We ran PBEsol on neutral Va_V in V2MoB6 (P6/mmm) (supercell size: 54 atoms, reference: pure elements) and found that its ΔE_f is 1.97 eV. When neutral Vac_Sb in Ni2SnSb (P-6m2) (supercell size: 32 atoms, reference: pure elements) is calculated with optB86b-vdW (remark: doubtful: it includes the strain energy of another functional's geometry), the ΔE_f is 2.74 eV. We ran MS1 on neutral Vac_Al in Sr2AlGeAs (P-1) (supercell size: 30 atoms, reference: pure elements) (remark: doubtful: it includes the strain energy of another functional's geometry) and found that its ΔE_f is 1.13 eV. We ran LDA on neutral Vac_Zn (site 4 of 5) in CdZn5SSe5 (Cm) (supercell size: 36 atoms, reference: pure elements) (remark: doubtful: it includes the strain energy of another functional's geometry) and found that its ΔE_f is 3.45 eV. We ran HSE06 on neutral Vac_Ni (next to 3 Ge) in La2Ni2GeSi (P-6m2) (supercell size: 24 atoms, reference: pure elements) (remark: doubtful: it includes the strain energy of another functional's geometry) and found that its ΔE_f is 0.88 eV. When neutral Pb_Na in NaIrPb2O6 (R3) (supercell size: 40 atoms, reference: pure elements) is calculated with rMS-RPBEl (remark: doubtful: it includes the strain energy of another functional's geometry), the ΔE_f is 1.84 eV. We ran rVV10 on neutral Vac_Al in Ga3AlSe4 (P6_3mc) (supercell size: 48 atoms, reference: pure elements) and found that its ΔE_f is 2.78 eV. We ran HSE06 on neutral Cu_i in Ca4Cu3Zn (Pmm2) (supercell size: 32 atoms, reference: pure elements) (remark: doubtful: it includes the strain energy of another functional's geometry) and found that its ΔE_f is 0.83 eV.